Calculated properties

r²SCAN run on ordered Rb₀.₅Li₀.₅HBr₂ [I222, No. 23] finished: heat of formation = -1.17 eV/atom
PET-OMat-S (machine-learned potential) run on AlAs₃In₂ [Imm2, No. 44] finished: heat of formation = -0.31 eV/atom
HSE06 run on MgSnZr₂ [I4/mmm, No. 139] (remark: doubtful: it includes the strain energy of another functional's geometry) finished: heat of formation = -0.37 eV/atom
MACE-MPA-0 (machine-learned potential) run on SrBi2HfS5O [P1] finished: heat of formation = -1.29 eV/atom
r²SCAN run on GaO₄Rh [I4₁md, No. 109] finished: heat of formation = -1.25 eV/atom
HSE06 run on Cd₂Mg₃S₃Se₃Zn [Cm, No. 8] finished: heat of formation = -1.14 eV/atom
BEEF-vdW run on BaNiSi [Cmce, No. 64] (remark: doubtful: it includes the strain energy of another functional's geometry) finished: heat of formation = -0.47 eV/atom
LDA run on PtRb₂Te₂ [Immm, No. 71] (remark: doubtful: it includes the strain energy of another functional's geometry) finished: heat of formation = -0.76 eV/atom
GGA-PBEsol run on CdSb₂Sr₂ [Cmc2₁, No. 36] finished: heat of formation = -0.86 eV/atom
r²SCAN run on CaGe₄InLa₃Sn [Pm, No. 6] finished: heat of formation = -0.82 eV/atom
LDA run on TlInF3 [I4/mmm] (remark: doubtful: it includes the strain energy of another functional's geometry) finished: heat of formation = -2.28 eV/atom
GGA-PBEsol run on Al₆As₅P [Cm, No. 8] finished: heat of formation = -0.46 eV/atom
GGA-PBEsol run on AtTl [Fm3̄m, No. 225] finished: heat of formation = -0.61 eV/atom
LDA run on Au₂Ga₂Y [I4/mmm, No. 139] (remark: doubtful: it includes the strain energy of another functional's geometry) finished: heat of formation = -0.60 eV/atom
GGA-PBEsol run on LaO₂ [Immm, No. 71] finished: heat of formation = -2.89 eV/atom
HSE06 run on AlCu₂Se₂Te [Cmc2₁, No. 36] (remark: doubtful: it includes the strain energy of another functional's geometry) finished: heat of formation = -0.45 eV/atom